Calculated properties

Fe3Sn7 (Im-3m), no spin by r2SCAN meta-GGA -> bulk modulus 107 GPa
Cu<sub>3</sub>SiSe<sub>4</sub> (I-42m), (101)-oriented surface by r2SCAN meta-GGA -> γ<sub>surf</sub> 0.46 J m-2
ZrRhCu2 (I4/mmm) by r2SCAN meta-GGA -> net magnetic moment μ 0.00 μ_B/atom
CaMg3(CO3)4 (R32), (10-11) surface by r2SCAN meta-GGA -> γ<sub>surf</sub> 0.60 J m-2
GaPb<sub>4</sub> (I4/m) by r2SCAN meta-GGA -> net magnetic moment μ 0.00 μ_B/atom
SnVO<sub>4</sub> (I4<sub>1</sub>md) by HSE06 hybrid DFT -> calculated E<sub>g</sub> 2.74 eV
PbMgCdO<sub>4</sub> (P4<sub>1</sub>22) by HSE06 hybrid DFT -> calculated E<sub>g</sub> 2.11 eV
Sc<sub>5</sub>Rh<sub>2</sub>Al<sub>4</sub> (Pbam) by r2SCAN meta-GGA -> net magnetic moment μ 0.00 μ_B/atom